Simulation summary

LDA run on MAX-phase AlTi2N (remark: without LO-TO splitting) finished: highest zone-center phonon = 634 cm⁻¹
r²SCAN run on fluorite-type cobalt disilicide, +3% biaxial strain in the (110) plane, other dimensions held finished: density of states within about 0.2 eV of the Fermi level = 0.350 states/eV per atom, mean Fermi velocity = 7.363 10⁵ m/s, Drude plasma energy (mean over directions) = 6.268 eV, resistivity times mean free path, ρλ (mean over directions) = 9.706 10⁻¹⁶ Ω m², energy relative to the unstrained cell = 29.45 meV/atom, mean in-plane stress, positive in tension = 11.59 GPa; vs experiment: unstrained CoSi2 (Fm-3m): plasma energy = 5.8 eV (optical)